First-principles data

| formula | space group | functional | result |
|---|---|---|---|
| Ga3InZn | I4mm | r2SCAN | width of hyperbolic range 0.00 eV; mean interband ε2 from 800 to 2500 nm 64 |
| Zn4Au3AgCa2 | P-4m2 | r2SCAN | states at Fermi level with spin-orbit coupling 0.38 per eV per atom |